First-principles data

| Compound | Case | Method | Remark | Common logarithm of the net per-site reaction rate in s⁻¹ at 150 °C, competition from other reactions ignored | Common logarithm of the net per-site reaction rate in s⁻¹ at 250 °C, competition from other reactions ignored | Common logarithm of the net per-site reaction rate in s⁻¹ at 350 °C, competition from other reactions ignored |
|---|---|---|---|---|---|---|
| a-SiO$_{2}$ slab with 4.1 surface OH per nm² | reaction O-H* + Mo(NtBu)2(NMe2)2 → O-Mo(NtBu)2(NMe2)* + HNMe2 (Mo(NtBu)2(NMe2)2 = bis(tert-butylimido)bis(dimethylamido)molybdenum) at a full inhibitor layer of butylphosphonic acid (bound by BuPO3H2 + OH* → PC4H10O3* + H2O; 3.4 per nm²), in-plane cell area 1.45 nm², pressure of the gas 10 Pa | transition-state theory on optB88-vdW//r²SCAN+rVV10 | not checked against measurements; from a constrained structure, not a true saddle; one patch of a glass that a learned potential made; the final products' energy is unknown; the slab has a lower form; with estimated vibrations | -52.9 | -44.3 | -38.5 |